Simulation summary

Task: estimate the DFT-PBEsol result for Sc2PtNiZn4 (Amm2).
Answer: ΔH_f -0.52 eV/atom

Task: estimate the DFT-PBEsol result for CsRb4Br5 (I4/mmm).
Answer: ΔH_f -1.86 eV/atom

Task: estimate the DFT-r2SCAN result for the potassium tungsten sulfide K₃WS₄ (I4̄3m, no. 217).
Answer: ΔH_f -1.14 eV/atom

Q: What does DFT-r2SCAN give for HgTl (Pm-3m)?
A: The ΔH_f is -0.02 eV/atom.

Q: What does r2SCAN+D3(BJ)-ATM give for HgAlSCl (P3m1, no. 156) (remark: doubtful: it relaxed to a cell whose proportions differ from the given one's by over 8%)?
A: The ΔH_f is -1.10 eV/atom.

Q: What does DFT-PBEsol give for Nb₄AlGeC₂ (P6̄m2, no. 187)?
A: The ΔH_f is -0.60 eV/atom.

Q: What does DFT-PBEsol give for Al₅N₂PSb₂ (Imm2, no. 44)?
A: The ΔH_f is -0.47 eV/atom.

Q: What does vdW-DF2 give for Ti₄Nb₄Ir intermetallic (I4/mmm, no. 139) (remark: doubtful: it includes the strain energy of another functional's geometry)?
A: The ΔH_f is -0.19 eV/atom.

Q: What does r2SCAN+SOC give for Ti₄TaAl₅ intermetallic (P2/m, no. 10)?
A: The ΔH_f is -0.43 eV/atom.

Task: estimate the SevenNet-0 (machine-learned potential) result for Mg₂Sc₂Ag₃ intermetallic (R3̄m, no. 166).
Answer: ΔH_f -0.20 eV/atom

Task: estimate the r2SCAN+D3(BJ) result for AgSb3 (R-3m) (remark: doubtful: it includes the strain energy of another functional's geometry).
Answer: ΔH_f 0.12 eV/atom

Task: estimate the SevenNet-l3i5 (machine-learned potential) result for Ni₂InSn₃ intermetallic (Pn3̄m, no. 224).
Answer: ΔH_f -0.19 eV/atom

Task: estimate the DFT-PBEsol result for ZnSnO3 (R32).
Answer: ΔH_f -1.58 eV/atom

Q: What does DFT-PBEsol give for CuAgV2O6 (Immm)?
A: The ΔH_f is -1.67 eV/atom.

Task: estimate the DFT-HSE06 result for Y3GaSi3 (Imm2) (remark: doubtful: it includes the strain energy of another functional's geometry).
Answer: ΔH_f -0.84 eV/atom

Task: estimate the OFR2 result for V₃SbRh₁₂ (Im3̄m, no. 229) (remark: doubtful: it includes the strain energy of another functional's geometry).
Answer: ΔH_f -0.35 eV/atom

Task: estimate the optB88-vdW result for TaMn₃Ni₁₂ intermetallic (P4/mmm, no. 123) (remark: doubtful: it includes the strain energy of another functional's geometry).
Answer: ΔH_f -0.15 eV/atom

In the lab, CuGaTe2 (I-42d) shows a formation enthalpy of -168.2 kJ/mol.
Q: What does DFT-PBEsol give for chalcopyrite CuGaTe2 (I-42d)?
A: The ΔH_f is -0.25 eV/atom.

Task: estimate the DFT-HSE06 result for the zirconium ruthenium oxide Zr₃RuO (Cmcm, no. 63) (remark: doubtful: it includes the strain energy of another functional's geometry).
Answer: ΔH_f -1.42 eV/atom

Task: estimate the DFT-PBEsol result for LuAg5 (C2/m).
Answer: ΔH_f -0.14 eV/atom

Q: What does PET-OMAD-S (machine-learned potential) give for ScAuCuGa intermetallic (F4̄3m, no. 216)?
A: The ΔH_f is -0.52 eV/atom.

Task: estimate the DFT-r2SCAN result for enargite-type Cu₃PS₄.
Answer: ΔH_f -0.39 eV/atom

Task: estimate the PET-OMAD-S (machine-learned potential) result for Mg4Rh2Ag3 (P-3m1).
Answer: ΔH_f -0.27 eV/atom

Q: What does vdW-DF give for CuGa₂AsSe₂ (Cmc2₁, no. 36) (remark: doubtful: it includes the strain energy of another functional's geometry)?
A: The ΔH_f is -0.31 eV/atom.